| crystal | system | theory | remark | effective coordination number of K | largest displacement of K from its ideal site [Å] | mean bond length of Hf [Å] | shortest bond of Hf [Å] | effective coordination number of Hf | largest displacement of Hf from its ideal site [Å] |
|---|---|---|---|---|---|---|---|---|---|
| perovskite SrHfO3 with K substituting for 2 Sr and 1 missing O per 8 formula units | lowest in energy of the configurations tested, no applied stress, space group Pm | r2SCAN+rVV10 | not checked against measurements | 10.8 | 0.10 | 2.061 | 1.953 | 5.7 | 0.12 |